HSEsol gives a (11-20)-oriented surface of calcium nitride [P-3m1] (9.6 Å film) an ionization potential of 3.3 eV.
PBEsol gives a (110)-oriented surface of HfTiMoCo [F-43m] (8.8 Å film) a surface energy of 2.4 J/m2.
G0W0+BSE predicts that a 2D form of platinum disulfide [R-3m] (1 layer) has a binding energy of the lowest direct exciton of 0.725 eV and an energy of the lowest bright exciton of 2.790 eV.
PBEsol predicts that a (110) film of ScAuZnAl (about 9 Å thick, with Hg for the outermost Zn) has a work function of 4.3 eV.